* Ga<sub>12</sub>P<sub>10</sub>Se<sub>2</sub>S [P2<sub>1</sub>, No. 4]: DFT-r2SCAN volumetric mass density 4.22 g cm⁻³, energy relative to competing phases 3 meV per atom, cohesive energy of the solid 3.60 eV/atom
* RbLiS [P4/nmm, No. 129]: PBEsol, Reuss's bound at 300 K bulk modulus in the Reuss approximation at 300 K calculated with the PBEsol functional 23 GPa
* double perovskite Sr<sub>2</sub>ZnTeO<sub>6</sub> [I4/m, No. 87]: DFT-r2SCAN E<sub>f</sub> -2.23 eV/atom
* Sc<sub>2</sub>InC [R-3m, No. 166]: anisotropic Eliashberg theory in PBEsol superconducting transition temperature from anisotropic Eliashberg theory 0.0 K